Calculated properties

| compound | space group | case | method | result |
|---|---|---|---|---|
| TaNb3Pt2Si4 | Cm | - | r2SCAN | formation energy from the elements -0.75 eV atom⁻¹ |
| PtNi2CuCo4 | P4mm, No. 99 | - | PBEsol+SOC | total magnetic moment per atom 1.05 μB per atom |
| Mg2MoO5 | Cmcm, No. 63 | at 15 GPa | BEEF-vdW | theoretical E_gap 1.67 eV |
| MoNi2Ag | P4/mmm, No. 123 | - | r2SCAN | density of states N(E) averaged over approximately EF ± 0.2 eV 0.667 states/eV per atom; Fermi velocity averaged over the Fermi surface 4.422 10⁵ m/s |